Calculations on the (0001) surface of indium metal (space group P6₃/mmc) (8.1 Å slab) with DFT (PBEsol) yield a ⟨dNN⟩ of 3.271 Å, a geometric slab thickness excluding atomic radii of 5.316 Å and a minimum interatomic distance of 3.271 Å. With DFT-LDA, we obtain for the (001) surface of ullmannite-type PdSbTe (6.6 Å slab) (remark: doubtful: the gap is so narrow that the bands may be crossed or inverted) a calculated band gap of 0.05 eV. Experiment gives bulk PdSbTe (cobaltite type) a band gap of 0 eV (a metal, no gap). Calculations on a free-standing 2D crystal of ScInSe₃ (space group P3m1) (3 monolayers) with DFT-LDA (remark: doubtful: the k-mesh, or the interpolation on it, may be too coarse) yield a WF of 3.69 eV. Calculations on the (010) surface of Zn2SnO4 (space group Pbam) (9.7 Å film) with r2SCAN meta-GGA yield a ⟨dNN⟩ of 1.936 Å, a geometric slab thickness excluding atomic radii of 7.433 Å and a minimum interatomic distance of 1.872 Å. With DFT (PBEsol), we obtain for the (001) surface of iron monoboride (space group Cmcm) (8.9 Å slab) a WF of 5.14 eV. Experimentally, FeB (Pnma) has a work function of 3.6 eV. Calculations on Ag on the Au site (next to 2 Au, 3 In and 4 Sn) in Au₄In₃Sn (space group Pmm2) (12.5% Ag-doped) with revPBE yield a DOS within ~0.4 eV of EF of 0.328 states/eV per atom. With DFT (PBEsol), we obtain for Sn on the Sc site in a sheet of ScNbSe₂Te₂ (25% Sn-doped) a WF of 5.15 eV. With LAK, we obtain for Ba₂MnCoO₆ (space group P3̄m1) a net spin moment of 0.40 μB/atom.